Computed values

rev-vdW-DF2 gives Al(N(CH3)2)(iPr-amd) adsorbed on Al/Cu-terminated θ-CuAl2(101) (iPr-amd: N,N'-diisopropylacetamidinate) a shortest Al–Cu bond length between adsorbate and surface of 2.34 angstrom, a shortest Al_ads–Al_surf distance of 2.86 angstrom, a shortest N–Al bond length between adsorbate and surface of 1.99 angstrom, an Al-C bond length of the adsorbed species of 2.34 angstrom, a maximum C–C bond distance in the adsorbate of 1.53 angstrom and a max. Al-N bond length (adsorbate) of 1.98 angstrom.